DFT results

nickel trialuminide (Pmmm, orthorhombic), (001) plane strained biaxially by -0.8%
functional: LDA
density of states within about 0.2 eV of the Fermi level: 0.365 states/eV per atom
mean Fermi velocity: 8.135 10⁵ m/s
energy relative to the unstrained cell: 0.955 meV/atom
mean in-plane stress, positive in tension: -1.172 GPa

Ag2Sn5 (C2/m)
functional: HISS+SOC
density of states within about 0.2 eV of the Fermi level: 0.339 states/eV per atom

SrMoPO2 (P4/mmm, tetragonal), external pressure of 8 GPa
functional: r²SCAN
density of states within about 0.2 eV of the Fermi level: 0.289 states/eV per atom

CuNb2Sb3 (P-4m2)
functional: WC
density of states within about 0.2 eV of the Fermi level: 0.576 states/eV per atom

VFe5Cu2 (I4/mmm, tetragonal)
functional: rMS-RPBEl
remark: doubtful
density of states within about 0.2 eV of the Fermi level: 0.699 states/eV per atom
spin polarisation near the Fermi level: -35.37 %
largest spin moment on one atom: 2.516 μB

NbWS4 (R3m, rhombohedral)
functional: TPSS
density of states within about 0.2 eV of the Fermi level: 0.436 states/eV per atom

diyttrium carbide electride (R-3m, rhombohedral), strained +5.4% in shear between [0001] and [11-20]
functional: revTPSS
density of states within about 0.2 eV of the Fermi level: 0.898 states/eV per atom
mean Fermi velocity: 2.110 10⁵ m/s

RuPt2Ni2Ga5 (P4mm, tetragonal), external pressure of 4 GPa
functional: HSE06
density of states within about 0.2 eV of the Fermi level: 0.244 states/eV per atom